Within RPBE at r²SCAN's lattice, the Be_Ga–Hf_Ga pair in β-gallia (net charge 0, Ga site (CN = 6) + Ga site (CN = 4), symmetry C1) is found to have an average distance between the defect Be atom and 2 neighboring O atoms of 1.648 Å.